Compound; Space group; Case; Theory; Remark; Result; experiment
Pt₃TeS₂Se₃; Cm; uniaxial strain ε = -1% along [010]; rVV10; without LO-TO splitting; highest zone-center phonon frequency 292 cm⁻¹; -
NaSr2AcTe2Se2; P2/m; +3% uniaxial strain along [010], other dimensions held; PBEsol; doubtful; "mean electronic relative permittivity 6.041; long-wavelength refractive index (mean over directions) 2.458"; -
HfLi₃CuZn; R3m; -; PET-OMat-S (machine-learned potential); -; "shear modulus (Hill average) 29.74 GPa; Young's modulus (Hill average) 75.74 GPa; elastic constant C11 102.6 GPa; elastic constant C12 37.33 GPa; elastic constant C13 35.04 GPa; elastic constant C33 83.75 GPa"; -
RuCo₂Ga₃; P4/mmm; -; r2SCAN; -; formation energy -0.23 eV per atom; -
CaMg₂In₂N₄; Cm; -; r2SCAN+D3(BJ); doubtful; "mean electronic relative permittivity 6.761; long-wavelength refractive index (mean over directions) 2.600"; -
CsErS2; R-3m; -; LDA+U; -; net magnetic moment 0.75 μB per atom; -
Al2ZrN2; R-3m; on the lattice of Sc2ZrN2; r2SCAN+D3(BJ); without LO-TO splitting; highest zone-center phonon frequency 433 cm⁻¹; -
ordered In₀.₅Al₀.₂₅Ga₀.₂₅Se; Cm; -; PBEsol; -; volume 25.7 Å³ per atom; -
W3Pd; Pm-3n; -; HSE06; -; density of states within about 0.2 eV of the Fermi level 0.748 states/eV per atom; -
PtNiGe₂Si₂; R3̄m; uniaxial strain ε = -1.2% along [0001]; r2SCAN; -; "lattice constant a 4.076 Å; lattice constant c 19.56 Å; density 8.060 g/cm³; mean distance to the nearest neighbour 2.435 Å; shortest distance from Si to its first shell of neighbours 2.393 Å; longest distance from Si to its first shell of neighbours 2.507 Å"; -
LuFeO₃; R3̄c; -; LDA; -; net magnetic moment 0.61 μB per atom; LuFeO3 (orthoferrite, Pnma): saturation moment per atom = 0.0108 μB (in a saturating field, weak ferromagnetic moment of canted antiferromagnet)
AgSn₂Sb₃; Cc; -; optB88-vdW; doubtful: it includes the strain energy of another functional's geometry; formation energy 0.08 eV per atom; -
Sr₂Ag₂NiO₂Se₂; I4/mmm; -; r2SCAN; doubtful; "elastic constant C44 37.81 GPa; Poisson's ratio (Hill average) 0.271; longitudinal speed of sound in a polycrystal 4.446 km/s; transverse speed of sound in a polycrystal 2.493 km/s; elastic Debye temperature 314.7 K"; -
Hf₄Al₂CN; P3̄m1; -; LDA; doubtful: it includes the strain energy of another functional's geometry; formation energy -1.09 eV per atom; -
MgAl2Se3S; Cm; -; PBEsol; -; "transverse speed of sound in a polycrystal 2.400 km/s; elastic Debye temperature 276.8 K"; -
NaMg3ZnPAs2; Pmm2; -; r2SCAN; doubtful; hole mass (harmonic mean over directions) 0.397 m_e; -